compound  system  theory  remark  Fermi level above the 4H-SiC VBM at which charge states 0 and -1 have equal formation energy [eV]
Si_C near the 4H-SiC(11-20)/SiO2 interface  0.3 Å into the 4H-SiC from interface 2, at a site bonded to 1 O + 3 Si  r2SCAN  one site in one model; one charge is only metastable; includes a wider rearrangement of the stack; its depth differs with its charge; the same calculation in HSE06 missed its lab check  3.43